LiBi3S5 [C2/m] by r2SCAN+rVV10 => formation energy -0.6 eV/atom
LiAgTe [P6_3mc] by r2SCAN+rVV10 => density 5.92 g/cm³, energy above competing phases 49 meV/atom, cohesive energy 3.01 eV/atom
NaGeBr3 [R3c] by r2SCAN+rVV10 => formation energy -1.0 eV/atom
BePo [P63mc] by r2SCAN, harmonic => lowest optical phonon at Γ (negative if imaginary) by r2SCAN 49 cm⁻¹, highest phonon at Γ without the LO shift by r2SCAN 467 cm⁻¹, lowest phonon among the waves that double the cell (negative if imaginary) by r2SCAN 39 cm⁻¹, most imaginary phonon (negative, or 0 if there is none) by r2SCAN 0 cm⁻¹, highest phonon by r2SCAN 485 cm⁻¹, mean phonon frequency by r2SCAN 247 cm⁻¹